Q: What does DFT-HSE06 give for nitrogen at the oxygen position in polar orthorhombic HfO2 (Pca21) (O sublattice position coordinated by 3 Hf atoms, mean separation 2.10 Å, total spin magnetization 1 μB (charge state +2), 0 μB (charge state +1), metastable state of the +2 defect) (remark: such energies were too low in their lab check)?
A: The Eem for electron capture at q = +2 (vertical, if radiative) is 3.12 eV, the vertical photoionisation energy for electron release from charge state +1 is 5.91 eV, the vertical optical emission energy, defect to valence band, charge +1 before capture is 0.18 eV and the E_abs for hole photoemission to the valence band from q = +2 (vertical) is 2.97 eV.